First-principles data

Crystal	Symmetry	System	Theory	Remark	Result
VSnS4	C2/m	sheet, 1 layer	DFT (LDA)	doubtful: the cells may differ in a second way, such as a distortion that only some of them made, so their differences needn't come from the stated change	E_vac − E_F 6.25 eV
In₂PSb(112̄0) surface	R3̄m	5.9-Å-thick slab	RPBE+D3	-	E_vac − E_F 3.91 eV
antifluorite K₂Se(111) surface	-	8.6-Å-thick slab	DFT-PBE	-	IP 3.36 eV
BiSb₃S₂Te₄	Cm	-	DFT-PBE	-	conduction-band effective mass 0.14 m_e
Al₄PAs₂Sb(010) surface	Cm	6.1-Å-thick slab	DFT (LDA)	-	IP 5.46 eV
delta-SnAu	-	antimony atom occupying a tin lattice site, 1 in every 16 substituted	DFT-PBEsol	-	D(E) averaged from about 0.4 eV below to about 0.4 eV above E_F 0.355 states/eV per atom
Na2HgSI	P4/mmm	-	WC	doubtful	D(E) averaged from about 0.4 eV below to about 0.4 eV above E_F 0.068 states/eV per atom
Si₂CGe	P3m1	-	revPBE	-	D(E) averaged from about 0.4 eV below to about 0.4 eV above E_F 0.174 states/eV per atom
In₂Au₃Sb(010) surface	C2/m	5.2-Å-thick slab	DFT-PBE	doubtful: it includes the strain energy of another functional's geometry	γ_surf 0.36 J m⁻²
La5Pb3	P63/mcm	-	r²SCAN+D3(BJ)	-	D(E) averaged from about 0.4 eV below to about 0.4 eV above E_F 0.874 states/eV per atom
GeSe	-	ultrathin sheet	revPBE	-	electron affinity (EA) 3.26 eV
SnGeO₄(100) surface	Cmmm	13.1-Å-thick slab	vdW-DF-cx	doubtful: it includes the strain energy of another functional's geometry	γ_surf 1.29 J m⁻²